Computed values

DFT-PBEsol gives N substituting for S (site 4 of 4) in RbSbS2 [P-1] (1 in 16) a net spin magnetisation per cell of 1 Bohr magnetons and a largest local spin magnetic moment μ$_{spin}$ of 0.270 Bohr magnetons.
DFT (r2SCAN) gives substitutional Ca on the Sc site in KScTi$_2$O$_6$ [C2/c] (1 in every 4 substituted) a net spin magnetisation per cell of 1 Bohr magnetons and a largest local spin magnetic moment μ$_{spin}$ of 0.436 Bohr magnetons.
EV93 gives substitutional Mn on the Li site in layered lithium niobite (1 in every 8 substituted) a net spin magnetisation per cell of 4.001 Bohr magnetons and a largest local spin magnetic moment μ$_{spin}$ of 4.257 Bohr magnetons.
DFT (r2SCAN) gives a neutral P vacancy in CsK2ScP2O8 [P-3m1] (28-atom cell) (remark: doubtful: the cell's symmetry or starting geometry may have kept it from a lower structure) a net spin magnetisation per cell of 5 Bohr magnetons and a largest local spin magnetic moment μ$_{spin}$ of 1.713 Bohr magnetons.
DFT-PBEsol gives substitutional Si on the P site in Mg$_3$Pb$_3$P$_2$TeO$_{14}$ [P321] (1 in every 4 substituted) (remark: doubtful: the moment doesn't fit the electron count, so bands are partly filled on this k-mesh) a net spin magnetisation per cell of 0.579 Bohr magnetons and a largest local spin magnetic moment μ$_{spin}$ of 0.057 Bohr magnetons.
rev-vdW-DF2 predicts that substitutional Sn on the Y site (site 1 of 2) in bixbyite yttria (1 in every 16 substituted) has a net spin magnetisation per cell of 0.925 Bohr magnetons and a largest local spin magnetic moment μ$_{spin}$ of 0.291 Bohr magnetons.
DFT (r2SCAN) predicts that a neutral P vacancy in CsKCd2P2 [P-3m1] (24-atom cell) (remark: doubtful: the moment doesn't fit the electron count, so bands are partly filled on this k-mesh) has a net spin magnetisation per cell of 0.555 Bohr magnetons and a largest local spin magnetic moment μ$_{spin}$ of 0.036 Bohr magnetons.
hybrid DFT (HSE06) predicts that a neutral missing Mn atom in MgMnHfSe$_4$ [Imma] (supercell size: 28 atoms) has a net spin magnetisation per cell of 5 Bohr magnetons and a largest local spin magnetic moment μ$_{spin}$ of 4.516 Bohr magnetons.